HSE06 predicts that Ir2WO6 (space group P4_2/mnm) has a volume of 10.9 Å³ per atom.